Simulation summary

crystal, symmetry, case, experimental value, method, remark, result
Ag₂O₃, Fdd2, "ε_biax = +2% in the (100) plane, all other strains zero", -, r²SCAN, -, m_e* 0.88 m_e
Co₂Pd₂Fe, I4mm, -, -, r²SCAN, doubtful: it relaxed to a cell whose proportions differ from the given one's by over 8%, incompressibility 185 GPa
CaHF, P4₂22, -, -, DSH, -, photon energy at which the absorption coefficient reaches 10 μm⁻¹ 6.502 eV; reflectance (589 nm) 5.031 %; refractive index at a wavelength of 589 nm 1.578; extinction coefficient at 589 nm 0.000; refractive index at a wavelength of 193 nm 1.967; extinction coefficient at 193 nm 0.111
C₁₀H₁₂N₂O₈S₂, P1̄, under 1.5 GPa, -, rVV10, -, frequency of the lowest Γ-point optical mode (negative values denote imaginary frequencies) 59.37 cm^-1
TaPt₂Al₂Ge, I4/mmm, -, -, WC, doubtful: it includes the strain energy of another functional's geometry, ΔE_f -0.51 eV per atom
MnCoPd₂Ni₈, P1̄, ε_biax = +0.8% in the (001) plane, -, r²SCAN, -, d_max from Pd to its first coordination shell 2.626 Å; lattice strain Δd/d_0 of the (001) planes -0.543 %
Pb₃ZnSSe₃, Amm2, -, -, M11, -, calculated electronic band gap 5.27 eV
CrO, P4₂/mmc, -, -, TASK, -, net magnetic moment μ 0.00 μB/atom
9R-ZnS, R3m, -, "ZnS (F-43m): Young's modulus = 74.5 GPa (Cleartran); ZnS (cubic, F-43m): shear modulus = 33 GPa (polycrystal, 293 K); ZnS (phase not stated): hole mass = 0.58 m_e", r²SCAN, -, orientationally averaged effective hole mass (harmonic average) 0.439 m_e; Hill shear modulus 35.43 GPa; Hill-averaged Young's modulus 92.37 GPa; C11 129.2 GPa; C12 58.77 GPa
AlCoF₆, R3̄, -, -, r²SCAN, -, ΔE_f -2.97 eV per atom
K3Rb3H4Br2, C2, -, -, HISS, without LO-TO splitting, highest-frequency Γ mode without LO–TO splitting 642 cm^-1
VNi₈, I4/mmm, -, -, LDA, doubtful: it includes the strain energy of another functional's geometry, ΔE_f -0.13 eV per atom
Mg₃Pt₃Zn₂, Immm, ε_biax = +1.5% in the (001) plane, -, HSE06, -, density of electronic states g(E) within roughly 0.2 eV on either side of the Fermi level 0.222 states/eV per atom
TiFe₂Si₃, Cmmm, -, -, LDA, -, density of electronic states g(E) within roughly 0.2 eV on either side of the Fermi level 0.631 states/eV per atom; Hill shear modulus 87.21 GPa; Hill-averaged Young's modulus 225.2 GPa; Hill-averaged Poisson ratio 0.291; aggregate compressional wave velocity V_P 7.664 km s⁻¹; shear sound speed (polycrystalline) 4.160 km s⁻¹
Zr₃Sn₃Ta₂N₂, Fmmm, -, -, PBEsol, -, Θ_D (elastic) 329.1 K
CaMg6Lu, P-6m2, -, -, BEEF-vdW, -, incompressibility 35 GPa